[MACE-MPA-0 (machine-learned potential)] AgAl3 (space group Pmmn), (100) slab, 7.3 Å thin film: surface energy = 0.8 J/m²
[r2SCAN+SOC] Hf2PtSi2 (space group P4/mbm), (100) slab, 12.6 Å thin film (remark: doubtful: it includes the strain energy of another functional's geometry): surface energy = 2.0 J/m²
[GGA-PBEsol] Cs3NaTe4 (space group Immm), (010) slab, 12.9 Å thin film: surface energy = 0.3 J/m²
[HSE] Ru2Co3Al5 (space group P4/mmm), (101) slab, 11.3 Å thin film (remark: doubtful: it includes the strain energy of another functional's geometry): surface energy = 2.9 J/m²
[r²SCAN] NaLi2LaP2 (space group P-3m1), (11-20) surface, 6.4 Å film: surface energy = 1.0 J/m²
[r²SCAN] MgScNi (space group P4/mmm), (110) surface, 6.7 Å film: surface energy = 1.2 J/m²
[r2SCAN+rVV10] Fe5Pd7 (space group C2/m), (100) slab, 13.2 Å thin film (remark: doubtful: it includes the strain energy of another functional's geometry): surface energy = 2.5 J/m²
[optB88-vdW] Mg3Rh2Zn4 (space group C2/m), (001) slab, 7.7 Å thin film (remark: doubtful: it includes the strain energy of another functional's geometry): surface energy = 1.2 J/m²
[AM05] TaNbMoP3 (space group Cm), (010) slab, 6.5 Å thin film (remark: doubtful: it includes the strain energy of another functional's geometry): surface energy = 2.7 J/m²
[HSE] ZrSSe (space group Pnma), (010) slab, 3.8 Å thin film: surface energy = 0.4 J/m²
[GGA-PBEsol] Ti3Mo (space group Imma), (110) slab, 6.8 Å thin film: surface energy = 2.1 J/m²
[LDA] Ni3InAl2 (space group P4/mmm), (110) slab, 4.1 Å thin film (remark: doubtful: it includes the strain energy of another functional's geometry): surface energy = 1.8 J/m²
[HSE] Ca3AuIn3Ge2 (space group P-62m), (10-10) surface, 12.7 Å film (remark: doubtful: it includes the strain energy of another functional's geometry): surface energy = 0.8 J/m²
[SevenNet-0 (machine-learned potential)] Fe3Pt (space group P63/mmc), (0001) surface, 10.6 Å film: surface energy = 1.4 J/m²
[r²SCAN] CaMgPt2Al (space group I-4m2), (100) surface, 6.1 Å film: surface energy = 1.1 J/m²
[GGA-PBEsol] Ba2SeTe (space group Pmmn), (010) slab, 6.8 Å thin film: surface energy = 0.3 J/m²